Calculated properties

At the PBEsol ΔSCF on r2SCAN+rVV10 geometries level, an N atom (in a molecule with no bond to the surface; bonded to 2 C and Si; accepting an H bond from O; one of 2 alike) of intact adsorbed SiH(NMe2)3 on amorphous SiO₂ surface at a coverage of 4.1 OH per nm² (surface coverage 0.69 nm⁻²) (remark: not checked against measurements; one small patch, and a learned potential made the glass; the surface is metastable, as it has a lower form) shows a N 1s XPS chemical shift vs. gas-phase SiH[N(CH3)2]3 (N bonded to 2 C and Si) of 0.58 eV.

According to PBEsol ΔSCF on r2SCAN geometries, B on Si's site next to interstitial H in beta-Si3N4 (space group P63/m) (charge 0, atom: N with 3 Si at 1.75 Å, 2.0 Å from the defect) (remark: such values missed their lab check) has a N 1s core-level shift relative to the same site in the perfect crystal of 0.19 eV and a N 1s binding energy minus its site-averaged value in the defect-free lattice of -0.10 eV.